First-principles data

Zn2TeS (space group P-4m2); G0W0 from r2SCAN; theoretical band gap by G0W0 2.28 eV; vs measured: ZnS0.5Te0.5 (alloy): band gap 2.36 eV
trigonal BaBAsO5 (space group P3121, trigonal); G0W0 from r2SCAN; theoretical band gap by G0W0 7.27 eV